Simulation summary

[PBE] ordered Sn0.5Ge0.5O2 (space group Cmmm), +5.4% shear strain between [001] and [010]: energy relative to the unstrained cell = 7.124 meV/atom, shear stress = 3.741 GPa